First-principles data

## bare Nb(110) substrate, ordered monolayer of the phosphonic acid C8H19O3P (R-PO(OH)2 → RPO3H* + ½ H2, R = octyl), grafting density 4.34 molecules/nm², 1 per simulation cell
rev-vdW-DF2 results
remark: this kind of calculation missed its lab check; such tilts were far too large
tilt of the tails from the surface normal: 37 degrees

## bare Ag(111) substrate, ordered monolayer of the amine C18H39N (R-NH2 → RNH2*, R = octadecyl), grafting density 4.63 molecules/nm², 1 per simulation cell
rev-vdW-DF2 results
remark: this kind of calculation missed its lab check; such tilts were far too large
tilt of the tails from the surface normal: 37 degrees

## bare rutile SnO2(110), ordered monolayer of the carboxylic acid C7H5F9O2 (R-COOH → RCOO* + H*, R = 1H,1H,2H,2H-perfluorohexyl, H* on a surface anion), 2.33 molecules per nm², 1 per cell
rev-vdW-DF2 results
remark: this kind of calculation missed its lab check; sensitive to the slab's thickness; such tilts were far too large
tilt of the tails from the surface normal: 62 degrees

## bare Cu(100) substrate, ordered monolayer of the thiol C6H5F9S (R-SH → RS* + ½ H2, R = 1H,1H,2H,2H-perfluorohexyl), grafting density 3.16 molecules/nm², 1 per simulation cell
rev-vdW-DF2 results
remark: this kind of calculation missed its lab check; without the metal adatoms that real thiolates bind; such tilts were far too large
tilt of the tails from the surface normal: 49 degrees

## bare Pt(111), ordered monolayer of the phosphonic acid C11H25O4P (R-PO(OH)2 → RPO3H* + ½ H2, R = 11-hydroxyundecyl), 5 molecules per nm², 1 per cell
rev-vdW-DF2 results
remark: this kind of calculation missed its lab check; such tilts were far too large; includes a rearrangement of the surface
tilt of the tails from the surface normal: 34 degrees

## bare Al(111) substrate, ordered monolayer of the alkyne C12H5F17 (R-C≡CH → RCC* + ½ H2, R = 1H,1H,2H,2H-perfluorodecyl), grafting density 2.42 molecules/nm², 1 per simulation cell
rev-vdW-DF2 results
remark: this kind of calculation missed its lab check; such tilts were far too large
tilt of the tails from the surface normal: 56 degrees

## bare RuAl(110), ordered monolayer of the phosphonic acid C11H23O3P (R-PO(OH)2 → RPO3H* + ½ H2, R = undec-10-enyl), 3.99 molecules per nm², 1 per cell
rev-vdW-DF2 results
remark: this kind of calculation missed its lab check; r2SCAN+rVV10's magnetism here may be an artefact; such tilts were far too large
tilt of the tails from the surface normal: 48 degrees

## bare Mo(110) substrate, ordered monolayer of the thiol C11H25NS (R-SH → RS* + ½ H2, R = 11-aminoundecyl), grafting density 4.77 molecules/nm², 1 per simulation cell
rev-vdW-DF2 results
remark: this kind of calculation missed its lab check; such tilts were far too large
tilt of the tails from the surface normal: 34 degrees

## bare Ni(111) substrate, ordered monolayer of the phosphonic acid C11H23O3P (R-PO(OH)2 → RPO3H* + ½ H2, R = undec-10-enyl), grafting density 4.81 molecules/nm², 1 per simulation cell
rev-vdW-DF2 results
remark: this kind of calculation missed its lab check; such tilts were far too large
tilt of the tails from the surface normal: 19 degrees

## bare Ir(111), ordered monolayer of the thiol C11H24OS (R-SH → RS* + ½ H2, R = 11-hydroxyundecyl), 3.93 molecules per nm², 1 per cell
rev-vdW-DF2 results
remark: this kind of calculation missed its lab check; such tilts were far too large
tilt of the tails from the surface normal: 46 degrees

## bare Pd(111) substrate, ordered monolayer of the carboxylic acid C5H10O2 (R-COOH → RCOO* + ½ H2, R = butyl), grafting density 5.09 molecules/nm², 1 per simulation cell
rev-vdW-DF2 results
remark: this kind of calculation missed its lab check; r2SCAN+rVV10's magnetism here may be an artefact; such tilts were far too large
tilt of the tails from the surface normal: 35 degrees

## bare Au(111) substrate, ordered monolayer of the carboxylic acid C11H5F17O2 (R-COOH → RCOO* + ½ H2, R = 1H,1H,2H,2H-perfluorodecyl), grafting density 2.29 molecules/nm², 1 per simulation cell
rev-vdW-DF2 results
remark: this kind of calculation missed its lab check; such tilts were far too large; without the herringbone reconstruction
tilt of the tails from the surface normal: 58 degrees